Simulation summary

A P substitutional on O in wurtzite beryllium oxide (charge -1) was studied in PBEsol, where its on-site force constant of P along the softest direction equals 27.6 eV/Å², its on-site IFC of P (intermediate axis) equals 27.8 eV/Å² and its P self-force constant along the stiffest principal axis equals 27.8 eV/Å².
Within r2SCAN, a P substitutional on Ga in α-gallium oxide (charge +2) is found to have an on-site force constant of P along the softest direction of 27.9 eV/Å², an on-site IFC of P (intermediate axis) of 32.5 eV/Å² and a P self-force constant along the stiffest principal axis of 32.5 eV/Å².
A P substitutional on Mg in magnesium oxide (MgO) (charge +1) was studied in r2SCAN, where its on-site force constant of P along the softest direction equals 21.5 eV/Å², its on-site IFC of P (intermediate axis) equals 21.5 eV/Å² and its P self-force constant along the stiffest principal axis equals 24.0 eV/Å².
Within PBEsol, a P substitutional on Al in alpha-alumina [R$\bar{3}$c] (charge -2, P relaxed off the site) is found to have an on-site force constant of P along the softest direction of 13.6 eV/Å², an on-site IFC of P (intermediate axis) of 13.6 eV/Å² and a P self-force constant along the stiffest principal axis of 16.5 eV/Å².
Within r2SCAN, a P substitutional on In in indium arsenide (InAs) (charge +2) (remark: the host's gap nearly or wholly closes in this functional) is found to have an isotropic on-site force constant of P of 9.6 eV/Å².
Within PBEsol, zinc-blende AlP [F-43m] is found to have an isotropic on-site force constant of P of 11.8 eV/Å².
Within HSE06, a P substitutional on Ga in gallium arsenide (GaAs) (neutral) (remark: from a small supercell, whose images affect the defect strongly; the force constants are rough) is found to have an isotropic on-site force constant of P of 7.7 eV/Å².
P on Si's site in 3C-SiC [F-43m] (charge +1) was studied in r2SCAN, where its isotropic on-site force constant of P equals 30.5 eV/Å².
Within HSE06, P on Hf's site in monoclinic HfO2 [P21/c] (charge -1, P relaxed off the site) is found to have an on-site force constant of P along the softest direction of 24.1 eV/Å², an on-site IFC of P (intermediate axis) of 29.7 eV/Å² and a P self-force constant along the stiffest principal axis of 32.9 eV/Å².
Within r2SCAN, P on O's site in ZnInGaO4 [R3m] (ordered model, (3 Ga + 1 Zn)-coordinated O site, charge +1, P relaxed off the site) is found to have an on-site force constant of P along the softest direction of 15.6 eV/Å², an on-site IFC of P (intermediate axis) of 28.3 eV/Å² and a P self-force constant along the stiffest principal axis of 28.7 eV/Å².
Within r2SCAN, a P substitutional on O in bixbyite indium oxide (charge +1, P relaxed off the site) is found to have an on-site force constant of P along the softest direction of 9.8 eV/Å², an on-site IFC of P (intermediate axis) of 20.8 eV/Å² and a P self-force constant along the stiffest principal axis of 25.0 eV/Å².
Interstitial P in BN [F-43m] (charge +1) was studied in r2SCAN, where its on-site force constant of P along the softest direction equals 35.9 eV/Å², its on-site IFC of P (intermediate axis) equals 45.0 eV/Å² and its P self-force constant along the stiffest principal axis equals 49.3 eV/Å².